DFT results

orthorhombic GeSi2N4 (Imma, no. 74), C on the N site (next to 1 Ge and 3 Si), 1 out of 16 / r2SCAN / unit cell dimension a: 5.602 Å / b: 5.618 Å / lattice constant c: 7.920 Å / ⟨d⟩ from the doped site to its 4 NNs: 1.943 Å / ΔV_atom/V_atom: 1.209 %
tetragonal ordered HfSi0.5Ge0.5O4 (P-4m2, no. 115) / PBEsol (remark: doubtful: it includes the strain energy of another functional's geometry) / mixing energy relative to HfSiO4 and HfGeO4 in the F-43m structure: 2.510 meV atom⁻¹
SiO2 (C2) / rev-vdW-DF2 / calculated widest DOS gap near the Fermi level EF: 5.462 eV / calculated gap between the highest occupied and lowest unoccupied levels: 5.462 eV [measured: SiO2 (amorphous, fused silica): band gap 8.9 eV]
orthorhombic TiIrO4 (Cmmm, no. 65), (010) slab, 9.7 Å thick layer / revPBE / vacuum work function: 5.74 eV